DFT results

## SiO$_2$/Si$_{0.75}$Ge$_{0.25}$(110) system with the in-plane lattice parameter fixed to that of Si, model's only Si atom bonded to three O and one H in the amorphous SiO2 in a stack
PBEsol on HSE06 geometries results
remark: atoms' shifts narrowly missed their lab check; one small model of the interface; the frozen core made Si's shifts 12% too large in test molecules; includes this model's interface dipole
initial-state Si 2p binding-energy shift (relative to the mean line inside the Si0.75Ge0.25): 0.61 eV

## SiO$_2$ film on the Si(111) substrate, model's only Si atom bonded to two O, one H and one Si in the Si in a stack
PBEsol on HSE06 geometries results
remark: atoms' shifts narrowly missed their lab check; one small model of the interface; the frozen core made Si's shifts 12% too large in test molecules
initial-state Si 2p binding-energy shift (relative to the mean line inside the Si): 0.69 eV

## SiO$_2$/Si$_{0.5}$Ge$_{0.5}$(001) system with the in-plane lattice parameter fixed to that of Si, model's only Si atom bonded to three O and one Si in the Si0.5Ge0.5 in a stack
PBEsol on HSE06 geometries results
remark: atoms' shifts narrowly missed their lab check; one small model of the interface; the alloy is an ordered stand-in; the frozen core made Si's shifts 12% too large in test molecules
initial-state Si 2p binding-energy shift (relative to the mean line inside the Si0.5Ge0.5): 0.76 eV